Computed values

[harmonic transition-state theory on r2SCAN+rVV10//rev-vdW-DF2] reaction Ta(N(CH3)2)2* → Ta(CH3NCH2)(N(CH3)2)* + H* on Al-terminated Al3Ta(110) (remark: the same calculation in rev-vdW-DF2 missed its lab check on barriers; the barrier may be too low, as DFT didn't follow the whole path): 200 °C forward rate constant, log10(k/s⁻¹) = 10.9, 300 °C forward rate constant, log10(k/s⁻¹) = 11.2, 400 °C forward rate constant, log10(k/s⁻¹) = 11.3, lg(k_rev/s⁻¹) at 300 °C, site-normalised, unit coverages = 10.2
[harmonic transition-state theory on RPBE//rev-vdW-DF2] *CCHCHCHC(C)O + *O → *CCHCHCC(C)O + *OH on Ir(211): log10 k_fwd (s⁻¹ per site, unit coverages) at 200 °C = -4.5, log10 k_fwd (s⁻¹ per site, unit coverages) at 300 °C = -1.4, log10 k_fwd (s⁻¹ per site, unit coverages) at 400 °C = 0.9, lg(k_rev/s⁻¹) at 300 °C, site-normalised, unit coverages = -1.6
[harmonic transition-state theory on rev-vdW-DF2] CH3NCH2* dissociation to CH2NCH2* and H* on the Mo/N termination of β-Mo2N(001) (remark: this method missed its lab check on barriers): 200 °C forward rate constant, log10(k/s⁻¹) = 7.2, 300 °C forward rate constant, log10(k/s⁻¹) = 8.2, 400 °C forward rate constant, log10(k/s⁻¹) = 8.8, log10 of the reaction probability per gas-surface collision at 300 °C = 0.0
[harmonic transition-state theory on r2SCAN+rVV10//rev-vdW-DF2] CH3NH2* dissociation into CH3* and NH2* on the N/Ti-terminated TiN(100) surface (remark: the same calculation in rev-vdW-DF2 missed its lab check on barriers): 200 °C forward rate constant, log10(k/s⁻¹) = -5.9, 300 °C forward rate constant, log10(k/s⁻¹) = -2.5, 400 °C forward rate constant, log10(k/s⁻¹) = -0.1, lg(k_rev/s⁻¹) at 300 °C, site-normalised, unit coverages = -5.6, log10 of the reaction probability per gas-surface collision at 300 °C = -10.0
[harmonic transition-state theory on optB88-vdW//rev-vdW-DF2] CH2NH2* → CH2* + NH2* on Mo(110) (remark: the same calculation in rev-vdW-DF2 missed its lab check on barriers): 200 °C forward rate constant, log10(k/s⁻¹) = 5.7, 300 °C forward rate constant, log10(k/s⁻¹) = 7.0, 400 °C forward rate constant, log10(k/s⁻¹) = 8.0, lg(k_rev/s⁻¹) at 300 °C, site-normalised, unit coverages = -2.8
[harmonic transition-state theory on RPBE//rev-vdW-DF2] scission of SiClF2* into SiClF* and F* on Si-terminated MnP-type RhSi(011) (cell axes ordered b < a < c): 200 °C forward rate constant, log10(k/s⁻¹) = 9.6, 300 °C forward rate constant, log10(k/s⁻¹) = 10.1, 400 °C forward rate constant, log10(k/s⁻¹) = 10.5, lg(k_rev/s⁻¹) at 300 °C, site-normalised, unit coverages = 6.3
[harmonic transition-state theory on rev-vdW-DF2] elementary step NH2N* + * → NH2* + N* on Rh(111) (remark: this method missed its lab check on barriers): 200 °C forward rate constant, log10(k/s⁻¹) = 4.7, 300 °C forward rate constant, log10(k/s⁻¹) = 6.1, 400 °C forward rate constant, log10(k/s⁻¹) = 7.1, lg(k_rev/s⁻¹) at 300 °C, site-normalised, unit coverages = -2.8
[harmonic transition-state theory on rev-vdW-DF2] splitting of chemisorbed CH3NH into adsorbed CH3N and a hydrogen adatom on Si-terminated WSi2(112) with the tetragonal structure (remark: this method missed its lab check on barriers; the surface itself rearranges): 200 °C forward rate constant, log10(k/s⁻¹) = -3.3, 300 °C forward rate constant, log10(k/s⁻¹) = -0.6, 400 °C forward rate constant, log10(k/s⁻¹) = 1.2, lg(k_rev/s⁻¹) at 300 °C, site-normalised, unit coverages = -1.2
[harmonic transition-state theory on optB88-vdW//rev-vdW-DF2] the reaction star-C4* → CCC* + C* on Al-terminated γ-TiAl(110), star-C4: three bare carbon atoms around a fourth (remark: the same calculation in rev-vdW-DF2 missed its lab check on barriers): 200 °C forward rate constant, log10(k/s⁻¹) = 2.6, 300 °C forward rate constant, log10(k/s⁻¹) = 4.5, 400 °C forward rate constant, log10(k/s⁻¹) = 5.9, lg(k_rev/s⁻¹) at 300 °C, site-normalised, unit coverages = 0.3
[harmonic transition-state theory on RPBE//rev-vdW-DF2] SiH3F(a) → SiH2F(a) + H(a) on the Si-terminated (111) face of TiSi2, Strukturbericht C54 (remark: DFT didn't follow the whole path; the saddle is mainly another motion than the bond's breaking): 200 °C forward rate constant, log10(k/s⁻¹) = 9.5, 300 °C forward rate constant, log10(k/s⁻¹) = 10.1, 400 °C forward rate constant, log10(k/s⁻¹) = 10.5, lg(k_rev/s⁻¹) at 300 °C, site-normalised, unit coverages = 9.5, log10 of the reaction probability per gas-surface collision at 300 °C = -6.6
[harmonic transition-state theory on optB88-vdW//rev-vdW-DF2] dissociation of adsorbed Cp into adsorbed cyclo[CCHCHCHCH] and an adsorbed H atom on the Si-terminated Mo3Si(110) surface (remark: the same calculation in rev-vdW-DF2 missed its lab check on barriers): 200 °C forward rate constant, log10(k/s⁻¹) = 3.2, 300 °C forward rate constant, log10(k/s⁻¹) = 4.8, 400 °C forward rate constant, log10(k/s⁻¹) = 6.0, lg(k_rev/s⁻¹) at 300 °C, site-normalised, unit coverages = 5.4
[harmonic transition-state theory on optB88-vdW//rev-vdW-DF2] reaction SiCH3* → CH3* + Si* on Si-terminated IrSi(011) (axes b < a < c) (remark: the same calculation in rev-vdW-DF2 missed its lab check on barriers): 200 °C forward rate constant, log10(k/s⁻¹) = 0.2, 300 °C forward rate constant, log10(k/s⁻¹) = 2.3, 400 °C forward rate constant, log10(k/s⁻¹) = 3.8, lg(k_rev/s⁻¹) at 300 °C, site-normalised, unit coverages = 1.5
[harmonic transition-state theory on RPBE//rev-vdW-DF2] Langmuir–Hinshelwood step cyclo[C(C(C)(CH2))CCC(CH3)(O)CHCH](a) + O(a) → cyclo[C(C(C)(CH))CCC(CH3)(O)CHCH](a) + OH(a) over Ru(10-11): log10 k_fwd (s⁻¹ per site, unit coverages) at 200 °C = -5.5, log10 k_fwd (s⁻¹ per site, unit coverages) at 300 °C = -2.2, log10 k_fwd (s⁻¹ per site, unit coverages) at 400 °C = 0.1, lg(k_rev/s⁻¹) at 300 °C, site-normalised, unit coverages = 4.1
[harmonic transition-state theory on RPBE//rev-vdW-DF2] MoF2* + H* → MoF* + HF* on the Si-terminated (10-11) surface of hexagonal MoSi2 (remark: the saddle is only one stage's, and another may be higher; DFT didn't follow the whole path): log10 k_fwd (s⁻¹ per site, unit coverages) at 200 °C = 3.6, log10 k_fwd (s⁻¹ per site, unit coverages) at 300 °C = 5.5, log10 k_fwd (s⁻¹ per site, unit coverages) at 400 °C = 6.8, lg(k_rev/s⁻¹) at 300 °C, site-normalised, unit coverages = 9.2
[harmonic transition-state theory on RPBE//rev-vdW-DF2] reaction AlH2(N(CH3)2)* → AlH(N(CH3)2)* + H* on Al-terminated θ-CuAl2(001): 200 °C forward rate constant, log10(k/s⁻¹) = 5.1, 300 °C forward rate constant, log10(k/s⁻¹) = 6.5, 400 °C forward rate constant, log10(k/s⁻¹) = 7.4, lg(k_rev/s⁻¹) at 300 °C, site-normalised, unit coverages = 7.4, log10 of the reaction probability per gas-surface collision at 300 °C = -0.2
[harmonic transition-state theory on r2SCAN+rVV10//rev-vdW-DF2] surface decomposition of SiH3I* to SiH2I* + H* on the Si termination of NiSi2(111) (remark: the same calculation in rev-vdW-DF2 missed its lab check on barriers): 200 °C forward rate constant, log10(k/s⁻¹) = 7.3, 300 °C forward rate constant, log10(k/s⁻¹) = 8.1, 400 °C forward rate constant, log10(k/s⁻¹) = 8.7, lg(k_rev/s⁻¹) at 300 °C, site-normalised, unit coverages = -0.2, log10 of the reaction probability per gas-surface collision at 300 °C = -4.4
[harmonic transition-state theory on optB88-vdW//rev-vdW-DF2] the reaction Al(C2H5)* → Al* + C2H5* on Al/Sc-terminated Al3Sc(111) precovered with 13.8 Al per nm², 1.16 nm² cell (remark: the same calculation in rev-vdW-DF2 missed its lab check on clean surfaces' barriers; the saddle has no imaginary mode on a rigid slab): 200 °C forward rate constant, log10(k/s⁻¹) = 4.5, 300 °C forward rate constant, log10(k/s⁻¹) = 5.8, 400 °C forward rate constant, log10(k/s⁻¹) = 6.8, lg(k_rev/s⁻¹) at 300 °C, site-normalised, unit coverages = 8.8
[harmonic transition-state theory on rev-vdW-DF2] reaction Zn(Me-amd)* → Zn* + Me-amd* on Cu(111), Me-amd: N,N'-dimethylacetamidinate (remark: this method missed its lab check on barriers; the saddle has no imaginary mode on a rigid slab): 200 °C forward rate constant, log10(k/s⁻¹) = 11.8, 300 °C forward rate constant, log10(k/s⁻¹) = 11.9, 400 °C forward rate constant, log10(k/s⁻¹) = 12.0, lg(k_rev/s⁻¹) at 300 °C, site-normalised, unit coverages = 11.3
[harmonic transition-state theory on RPBE//rev-vdW-DF2] reaction Ti(N(CH3)2)2(C2H4)Cl* → Ti(N(CH3)2)2Cl* + C2H4* on Al-terminated Al3Ti(110) (remark: DFT didn't follow the whole path): 200 °C forward rate constant, log10(k/s⁻¹) = 7.4, 300 °C forward rate constant, log10(k/s⁻¹) = 8.3, 400 °C forward rate constant, log10(k/s⁻¹) = 9.0, lg(k_rev/s⁻¹) at 300 °C, site-normalised, unit coverages = 3.8
[harmonic transition-state theory on rev-vdW-DF2] the reaction CH2NH* → CH2* + NH* on Ni-terminated δ-Ni2Si(100) (axes b < a < c) (remark: this method missed its lab check on barriers): 200 °C forward rate constant, log10(k/s⁻¹) = -1.0, 300 °C forward rate constant, log10(k/s⁻¹) = 1.5, 400 °C forward rate constant, log10(k/s⁻¹) = 3.3, lg(k_rev/s⁻¹) at 300 °C, site-normalised, unit coverages = 3.0, log10 of the reaction probability per gas-surface collision at 300 °C = -3.1
[harmonic transition-state theory on optB88-vdW//rev-vdW-DF2] Al(CH3)2Cl2* + NiCl* → Al(CH3)Cl2* + Ni(CH3)Cl* step on the (110) surface of NiAl with mixed Al/Ni termination (remark: the same calculation in rev-vdW-DF2 missed its lab check on barriers; only an estimate, as no saddle converged): log10 k_fwd (s⁻¹ per site, unit coverages) at 200 °C = 2.3, log10 k_fwd (s⁻¹ per site, unit coverages) at 300 °C = 4.0, log10 k_fwd (s⁻¹ per site, unit coverages) at 400 °C = 5.1, lg(k_rev/s⁻¹) at 300 °C, site-normalised, unit coverages = -0.2
[harmonic transition-state theory on RPBE//rev-vdW-DF2] migration of N(CH3)2 from adsorbed Al(N(CH3)2)(acac) onto the Al/Ir-terminated IrAl(110) surface to leave adsorbed Al(acac), acac: acetylacetonate: 200 °C forward rate constant, log10(k/s⁻¹) = -0.6, 300 °C forward rate constant, log10(k/s⁻¹) = 1.7, 400 °C forward rate constant, log10(k/s⁻¹) = 3.3, lg(k_rev/s⁻¹) at 300 °C, site-normalised, unit coverages = 4.7
[harmonic transition-state theory on RPBE//rev-vdW-DF2] *CH3NC(CH3)NCH2 → *CH3NC(CH3)NCH + *H on the Al/Co-terminated CoAl(110) facet: 200 °C forward rate constant, log10(k/s⁻¹) = 13.0, 300 °C forward rate constant, log10(k/s⁻¹) = 13.1, 400 °C forward rate constant, log10(k/s⁻¹) = 13.1, lg(k_rev/s⁻¹) at 300 °C, site-normalised, unit coverages = 4.4, log10 of the reaction probability per gas-surface collision at 300 °C = 0.0
[harmonic transition-state theory on RPBE//rev-vdW-DF2] reaction SiF2I* → SiFI* + F* on Si-terminated ZrSi2(021) (axes c < a < b): 200 °C forward rate constant, log10(k/s⁻¹) = 2.0, 300 °C forward rate constant, log10(k/s⁻¹) = 3.9, 400 °C forward rate constant, log10(k/s⁻¹) = 5.2, lg(k_rev/s⁻¹) at 300 °C, site-normalised, unit coverages = 2.5
[harmonic transition-state theory on r2SCAN+rVV10//rev-vdW-DF2] H* + RuCl2* → HCl* + RuCl* on Ru/Si-terminated CsCl-type RuSi(110) (remark: the same calculation in rev-vdW-DF2 missed its lab check on barriers): log10 k_fwd (s⁻¹ per site, unit coverages) at 200 °C = -2.7, log10 k_fwd (s⁻¹ per site, unit coverages) at 300 °C = 0.1, log10 k_fwd (s⁻¹ per site, unit coverages) at 400 °C = 2.1, lg(k_rev/s⁻¹) at 300 °C, site-normalised, unit coverages = 10.8
[harmonic transition-state theory on optB88-vdW//rev-vdW-DF2] dissociation of adsorbed Ta(CH3O)N into adsorbed Ta(CH3O) and adsorbed N on the N-terminated (10-11) surface of ε-TaN (remark: the same calculation in rev-vdW-DF2 missed its lab check on barriers; the saddle has no imaginary mode on a rigid slab): 200 °C forward rate constant, log10(k/s⁻¹) = -0.4, 300 °C forward rate constant, log10(k/s⁻¹) = 1.9, 400 °C forward rate constant, log10(k/s⁻¹) = 3.5, lg(k_rev/s⁻¹) at 300 °C, site-normalised, unit coverages = 9.2
[harmonic transition-state theory on r2SCAN+rVV10//rev-vdW-DF2] surface decomposition of MoO(OH)Cl2* to MoO2Cl2* + H* on the Si termination of Mo5Si3(110) (remark: the same calculation in rev-vdW-DF2 missed its lab check on barriers; a bond is so stretched that an adsorbate may be little more than its pieces; a lower path, on which other bonds change too, may exist; the barrier may be far too high, as the path may not begin at the reactant's lowest pose): 200 °C forward rate constant, log10(k/s⁻¹) = -1.9, 300 °C forward rate constant, log10(k/s⁻¹) = 0.7, 400 °C forward rate constant, log10(k/s⁻¹) = 2.6